Calculated properties

compound & space group & system & theory & remark & result \\
\hline
(-203) twin domain boundary in β-Ga$_2$O$_3$ & - & - & HSE06 & not checked against measurements; may depend on the cell's size & σ$_{GB}$ (grain boundary energy) 0.970 J/m^2 \\
second transition state in the aqueous cleavage of the Si-Si bond of Si(SiH3)F2-SiH3 (a cluster model of silicon) by two HF & - & 3 further explicit waters, etchant at 1 mol/L, its parts already together, associative path; at this point: Si-Si breaks and 3 H transfers & B3LYP-D4/C-PCM & - & length of the Si–Si bond to the leaving group 3.468 angstrom; abs(ν$_{imag}$) 79 cm-1 \\
a-In–Ga–Zn–O with cation ratio In:Ga:Zn = 1:1:4 & - & nearest metal to an H on metal at an O vacancy holding one H (charge +1) & LAK on r²SCAN geometries & such values missed their lab check; a learned potential made the glass; some sites include a lasting rearrangement of the glass & ⁶⁷Zn nuclear quadrupole coupling constant C_Q (mean absolute value, 6 sites with Zn in that position) 19.1 MHz; minimum absolute nuclear quadrupole coupling constant C_Q of zinc-67 among 6 sites where that atom is zinc 5.9 MHz; maximum absolute nuclear quadrupole coupling constant C_Q of zinc-67 among 6 sites where that atom is zinc 35.9 MHz; ⁶⁷Zn C_Q magnitude std. dev. (1σ, 6 Zn sites) 10.1 MHz; mean absolute ⁷¹Ga quadrupolar coupling constant C_Q over 5 sites where that atom is Ga 20.8 MHz; ⁷¹Ga nuclear quadrupole coupling constant C_Q (smallest absolute value, 5 sites with Ga in that position) 9.8 MHz \\
amorphous InGaZnO4 & - & O atom (bonded to 2 In, 1 Ga and 1 Zn; 2.84 Å from the defect) at an O vacancy holding one H (charge -1; as H on metal; the missing O was bonded to 3 In and 1 Zn; nearest metals In at 2.1 Å, Zn at 2.3 Å, In at 2.5 Å, In at 2.8 Å and Ga at 3.0 Å) & r2SCAN & not checked against measurements; a learned potential made the glass; it may ionize in a larger cell; metals trap two of the electrons, and in HSE06 such forms are almost never as stable as charge +1; includes a lasting rearrangement of the glass; without the cell's charged background, about 0.2 eV higher per unit of positive charge; with the core hole its sign may differ & initial-state O 1s core-level binding energy shift relative to the O average in the defect-free film 0.52 eV; initial-state contribution to the O 1s binding energy shift, referenced to the same atom with no defect present 0.04 eV \\
the gas-phase dissociative electron attachment e⁻ + WO(OMe) → WO + OCH3⁻ & - & - & B2GP-PLYP-D3(BJ)//ωB97X-D3(BJ) & not checked against measurements; a ground state's spin is unsure & thermochemical threshold at 0 K 2.94 eV \\
gas-phase dissociative electron attachment e⁻ + BH(OMe)2 → BH(OMe) + OCH3⁻ & - & - & r²SCAN-D4//ωB97X-D3(BJ) & not checked against measurements & thermochemical threshold at 0 K 4.09 eV \\
dissociation of gas-phase GeCl$_2$(CO)⁺ into GeCl(CO)⁺ and Cl & - & - & ωB97M-V//ωB97X-D3(BJ) & not checked against measurements & energy of dissociation at 0 K 1.45 eV \\
Zr(NEtMe)4 adsorbed on bare W(110) & - & molecular adsorption, coverage 0.67 nm⁻² & vdW-DF2 & the same calculation in r2SCAN+rVV10 missed its lab check & ΔE$_{ads}$ (negative means binding) -1.71 eV \\
amorphous ternary oxide containing gallium and zinc in a mole ratio of 1 to 2 & - & Zn atom (neighbours O at 1.96, 1.96, 2.06 and 2.07 Å; nearest metal Zn at 2.88 Å; 4.1 Å from the defect) at an O vacancy (charge +1; the missing O was bonded to 1 Ga and 3 Zn; nearest metals Ga at 1.9 Å, Zn at 2.2 Å, Zn at 2.3 Å, Zn at 2.5 Å and Zn at 3.5 Å) & LAK on r²SCAN geometries & a learned potential made the glass; it may ionize in a larger cell; this form is never the stable one in HSE06 & s-orbital spin population in the atom's PAW sphere 0.003 electrons; p-electron spin moment of the atom within its PAW sphere 0.001 electrons; d-projected spin population within the atomic PAW sphere 0.001 electrons \\
MgO (magnesia) & - & substitutional phosphorus impurity at the oxygen site, spin magnetic moments of 1 and 2 μB in charge states +2 and +1, respectively & r2SCAN & one charge is never the lowest (negative U); a lower electronic state was found; such values missed their lab check & structural relaxation energy of the q = +2 state from the atomic positions of the q = +1 state 1.19 eV; structural relaxation energy of the q = +1 state from the atomic positions of the q = +2 state 3.33 eV \\
reaction CH$_2$C(CH$_2$)C(CH$_2$)CH$_2$* → CH$_2$C(CH)C(CH$_2$)CH$_2$* + H* on Ru/Si-terminated CsCl-type RuSi(110) & - & - & RPBE//rev-vdW-DF2 & - & E$_a$ from the adsorbed reactant 1.11 eV \\
gas-phase dissociative electron attachment e⁻ + Y(iPr-fmd)2 → Y(iPr-fmd) + iPr-fmd⁻ & - & iPr-fmd: N,N'-diisopropylformamidinato & ωB97M-V//ωB97X-D3(BJ) & not checked against measurements & thermochemical threshold at 0 K 2.66 eV \\
Cu & Fm-3m & Fe on Cu's site & RPBE & - & Fe defect site moment along the supercell's total magnetic moment 2.81 μB \\
the reaction Rh(acac)3* → Rh(CH3C(O)CHC(CH2)O)(acac)2* + H* on Si-terminated MnP-type RhSi(011) (axes b < a < c) & - & acac: acetylacetonate & harmonic transition-state theory on r²SCAN+rVV10//rev-vdW-DF2 & the same calculation in rev-vdW-DF2 missed its lab check on barriers; the barrier may be too low, as DFT didn't follow the whole path & log10(k$_1$/s⁻¹), forward step, T = 200 °C 5.1; log10(k$_1$/s⁻¹), forward step, T = 300 °C 6.4; log10(k$_1$/s⁻¹), forward step, T = 400 °C 7.3; log10 of the reverse rate coefficient in s⁻¹ per surface site at 300 °C, for unit coverages of the reacting species -13.2; log10 of the reactive sticking coefficient at 300 °C 0.0 \\
NH* on Ru(0001) at a NH precoverage of 9.8 nm⁻² & - & periodic surface cell of 1.02 square nanometres & RPBE//rev-vdW-DF2 & the same calculation in rev-vdW-DF2 missed its lab check on clean surfaces & energy of formation from NH$_3$(g) and H$_2$(g) 1.01 eV; weakening of adsorption relative to the clean surface (positive if weaker) 1.27 eV \\
alpha-quartz silicon dioxide & P3$_2$21, No. 154 & substitutional platinum impurity at the silicon site, charge +1, spin 1/2, about C2 symmetry, nucleus: Si with 4 O at 1.60 to 1.62 Å, 5.63 Å from the atom with the most spin, mean of 2 alike & r²SCAN on HSE06 geometries & the ground state is unsure & N↑ − N↓ in the atom's Voronoi cell 0.000 electrons \\
scission of the Si-N bond of Si(NHSiH$_3$)(OH)$_2$-NHSiH$_3$ (a Si3N4 model cluster) by OH⁻ in aqueous solution & - & extra explicit waters: 3, etchant: 1 M, mechanism: associative & PBE0-D3(BJ)/SMD//B3LYP-D4 & this method missed its lab check & relative Gibbs energy of the post-reaction complex (25 °C, separated reactants as zero) -35.1 kJ/mol \\
gaseous CF3CF2CHF2 & - & name: 1,1,1,2,2,3,3-heptafluoropropane & ωB97M-V//ωB97X-D3(BJ) & probably too low, as the hole spreads too widely & first vertical ionization energy 12.90 eV \\
wurtzite-structure Al$_{0.67}$Sc$_{0.33}$N with 6.25% cation-site occupancy by titanium and 2.08% charge-compensating metal-site vacancies & - & zero pressure, single Al$_{28}$Sc$_{16}$Ti$_3$N$_{48}$ SQS realization, lowest switching path found with all atoms free to move independently, 48 f.u. & r²SCAN+rVV10 & - & transition-state volume per cation 22.05 Å^3; ratio of lattice constants c/a at the transition state 1.247; calculated energy band gap (at the transition state) 1.56 eV \\
supported Ir_3 cluster on bare α-Al$_2$O$_3$(0001) & - & unreacted adsorbed state & r²SCAN+rVV10 & this method missed its lab check; the flat form isn't level & energy of the heaped or upright form less the flat-lying form 0.17 eV \\
gaseous WCp2H2 & - & - & ωB97M-V//PBE0-D3(BJ) & - & multiplicity (2S + 1) of the ground state 1 \\
tetragonal Rh$_2$Si$_2$Y & I4/mmm, No. 139 & (001) single crystal, transport along [100], fully diffuse surface scattering (p = 0) & r²SCAN + a Boltzmann size-effect model & not checked against measurements; its bulk resistivity comes from a calculation that missed its lab check & thin-film resistivity at 295 K and 5 nm thickness 50.0 μΩ-cm; thin-film resistivity at 295 K and 10 nm thickness 38.3 μΩ-cm; thin-film resistivity at 295 K and 20 nm thickness 31.7 μΩ-cm \\
Mo(110) with a (2×1) overlayer of 0.5 ML O in threefold hollow sites & - & reaction Ru(dmbd)(CO)3 → C9H9O3Ru* + H* (by C-H scission, on the surface's metal atoms; Ru(dmbd)(CO)3 = tricarbonyl(2,3-dimethylbutadiene)ruthenium), 1.12 nm² periodic slab model & rev-vdW-DF2//r²SCAN+rVV10 & r2SCAN+rVV10 missed its lab check on barriers & saddle-point energy relative to the isolated reactants -0.13 eV \\
amorphous ternary oxide containing gallium and zinc in a mole ratio of 2 to 1 & - & O atom (of a hydroxyl; neighbours Ga at 1.86 Å (which has 4 O), Zn at 1.93 Å (4 O); H at 1.001 Å; 1.0 Å from the defect) at interstitial H (charge +1; as a hydroxyl; nearest metals Zn at 2.3 Å, Ga at 2.4 Å, Zn at 2.6 Å, Zn at 2.8 Å and Ga at 3.1 Å) & HSE06 ΔSCF on r²SCAN geometries & a learned potential made the glass; without the cell's charged background, about 0.2 eV higher per unit of positive charge & oxygen 1s core-level binding energy minus its mean value in the film without defects 1.03 eV \\